Simulation summary

Compound; Space group; Theory; Alloy formation enthalpy from the Cm parent compounds GeSi3C3Sn and GePb3C3Sn [meV per atom]
GePbSi2C3Sn; Cm; HSEsol; 60.93